Calculated properties

compound	method	remark	result
BaZnO2(01-12) (P3_121) deposited on Mg2NF(001) (I4_1/amd)	r²SCAN+rVV10 with HSE06 band edges	-	valence band discontinuity ΔEv (positive if higher in BaZnO2) -1.23 eV; conduction band discontinuity ΔEc (positive if higher in BaZnO2) -0.92 eV
Si(100) (Fd-3m) deposited on Sr2Ta2O7(010) (Cmcm)	r²SCAN+rVV10 with HSE06 band edges	-	valence band discontinuity ΔEv (positive if higher in Si) 3.70 eV; conduction band discontinuity ΔEc (positive if higher in Si) 0.45 eV
Ag2SO4(111) (Fddd) deposited on LuTaO4(010) (P2/c)	r²SCAN+rVV10 with HSE06 band edges	-	valence band discontinuity ΔEv (positive if higher in Ag2SO4) 1.84 eV; conduction band discontinuity ΔEc (positive if higher in Ag2SO4) -0.71 eV
AgAlTe2(101) (I-42d) deposited on AgGaTe2(101) (I-42d), coincidence cell 2	r²SCAN+rVV10	not checked against measurements	valence band discontinuity ΔEv (positive if higher in AgAlTe2) -0.23 eV; conduction band discontinuity ΔEc (positive if higher in AgAlTe2) 0.74 eV
Cm InGa3N4(010) [wurtzite (11-20)] on P63mc GaN(11-20)	r²SCAN+rVV10 with HSE06 band edges	-	valence band discontinuity ΔEv (positive if higher in InGa3N4) 0.27 eV; conduction band discontinuity ΔEc (positive if higher in InGa3N4) -0.75 eV
InGaP2(112) (P-4m2) [zincblende (110)] deposited on ZnSiAs2(110) (I-42d), coincidence cell 3	r²SCAN+rVV10	not checked against measurements	valence band discontinuity ΔEv (positive if higher in InGaP2) -0.22 eV; conduction band discontinuity ΔEc (positive if higher in InGaP2) -0.16 eV
I4/mcm BaTe2(101) on Pbam PbZrO3(011)	r²SCAN+rVV10 with HSE06 band edges	-	valence band discontinuity ΔEv (positive if higher in BaTe2) 1.47 eV; conduction band discontinuity ΔEc (positive if higher in BaTe2) -0.98 eV
IrAs3(110) (Im-3) deposited on BaGeO3(001) (P2_12_12_1)	r²SCAN+rVV10 with HSE06 band edges	-	valence band discontinuity ΔEv (positive if higher in IrAs3) 3.83 eV; conduction band discontinuity ΔEc (positive if higher in IrAs3) -0.95 eV
Sr3Sn2O7(100) (Cmcm) deposited on BaTiO3(11-20) (R3m)	r²SCAN+rVV10 with HSE06 band edges	-	valence band discontinuity ΔEv (positive if higher in Sr3Sn2O7) 0.91 eV; conduction band discontinuity ΔEc (positive if higher in Sr3Sn2O7) 1.38 eV
HfO2(210) (Pca2_1) deposited on MgMoN2(0001) (P6_3/mmc)	r²SCAN+rVV10 with HSE06 band edges	-	valence band discontinuity ΔEv (positive if higher in HfO2) -4.27 eV; conduction band discontinuity ΔEc (positive if higher in HfO2) 0.49 eV
AlGaAs2(112) (P-4m2) [zincblende (110)] deposited on AgInS2(110) (I-42d), coincidence cell 2	r²SCAN+rVV10 with HSE06 band edges	not checked against measurements	valence band discontinuity ΔEv (positive if higher in AlGaAs2) 0.69 eV; conduction band discontinuity ΔEc (positive if higher in AlGaAs2) 0.99 eV
Pr2O2S(0001) (P-3m1) deposited on Ge(111) (Fd-3m)	r²SCAN+rVV10 with HSE06 band edges	4f levels left out	valence band discontinuity ΔEv (positive if higher in Pr2O2S) -1.00 eV; conduction band discontinuity ΔEc (positive if higher in Pr2O2S) 2.20 eV
R3m Sb2TeSe2(0001) on R-3c Ga2O3(0001)	r²SCAN+rVV10 with HSE06 band edges	-	valence band discontinuity ΔEv (positive if higher in Sb2TeSe2) 1.91 eV; conduction band discontinuity ΔEc (positive if higher in Sb2TeSe2) -2.22 eV
CuGaS2(103) (I-42d) deposited on CuInS2(103) (I-42d)	r²SCAN+rVV10	not checked against measurements	valence band discontinuity ΔEv (positive if higher in CuGaS2) -0.05 eV; conduction band discontinuity ΔEc (positive if higher in CuGaS2) 0.89 eV
I-42d AgInS2(103) on P21/m ZrSe3(001)	r²SCAN+rVV10 with HSE06 band edges	-	valence band discontinuity ΔEv (positive if higher in AgInS2) -0.20 eV; conduction band discontinuity ΔEc (positive if higher in AgInS2) 0.31 eV
Cu2ZnSiS4(010) (Pmn2_1) deposited on Rb2S3(110) (Cmc2_1)	r²SCAN+rVV10 with HSE06 band edges	-	valence band discontinuity ΔEv (positive if higher in Cu2ZnSiS4) -0.33 eV; conduction band discontinuity ΔEc (positive if higher in Cu2ZnSiS4) -0.03 eV
Cmcm Sr3Sn2O7(100) on I4/mcm SrS2(112)	r²SCAN+rVV10 with HSE06 band edges	-	valence band discontinuity ΔEv (positive if higher in Sr3Sn2O7) -2.49 eV; conduction band discontinuity ΔEc (positive if higher in Sr3Sn2O7) -0.74 eV
CdZnTe2(001) (P-4m2) [zincblende (100)] deposited on IrAs3(100) (Im-3)	r²SCAN+rVV10 with HSE06 band edges	-	valence band discontinuity ΔEv (positive if higher in CdZnTe2) -0.44 eV; conduction band discontinuity ΔEc (positive if higher in CdZnTe2) 0.36 eV
Fm-3m RbCl(100) on Fm-3m HfO2(110)	r²SCAN+rVV10 with HSE06 band edges	-	valence band discontinuity ΔEv (positive if higher in RbCl) -1.41 eV; conduction band discontinuity ΔEc (positive if higher in RbCl) -0.55 eV
I-42d CuGaS2(110) on I-42d ZnGeP2(110)	r²SCAN+rVV10 with HSE06 band edges	not checked against measurements	valence band discontinuity ΔEv (positive if higher in CuGaS2) -0.33 eV; conduction band discontinuity ΔEc (positive if higher in CuGaS2) -0.01 eV
I-42d ZnGeAs2(110) on P-4m2 AlInAs2(112) [zincblende (110)], fit 2	r²SCAN+rVV10 with HSE06 band edges	not checked against measurements	valence band discontinuity ΔEv (positive if higher in ZnGeAs2) 0.30 eV; conduction band discontinuity ΔEc (positive if higher in ZnGeAs2) -0.08 eV
Lu2O3(110) (Ia-3) deposited on ZnTe(110) (F-43m)	r²SCAN+rVV10 with HSE06 band edges	-	valence band discontinuity ΔEv (positive if higher in Lu2O3) -2.41 eV; conduction band discontinuity ΔEc (positive if higher in Lu2O3) 1.27 eV
Mg2Sn(111) (Fm-3m) deposited on Y2SiO5(11-1) (C2/c)	r²SCAN+rVV10 with HSE06 band edges	-	valence band discontinuity ΔEv (positive if higher in Mg2Sn) 5.21 eV; conduction band discontinuity ΔEc (positive if higher in Mg2Sn) -1.30 eV
ZnSiAs2(100) (I-42d) deposited on Si(100) (Fd-3m), coincidence cell 2	hybrid DFT (HSE06)	this method missed its lab check	valence band discontinuity ΔEv (positive if higher in ZnSiAs2) 0.25 eV; conduction band discontinuity ΔEc (positive if higher in ZnSiAs2) 0.81 eV